a C vacancy near the interface of SiO2 on 4H-SiC(11-20) (3.8 Å into the 4H-SiC from interface 2, at a site bonded to 4 Si) was studied in TASK (remark: one site in one model; a metastable level in HSE06; a nearby site is lower; a lower state of another sort isn't counted; includes a wider rearrangement of the stack; the same calculation in HSE06 missed its lab check), where its Et − Ev (+1/0), 4H-SiC equals 0.44 eV.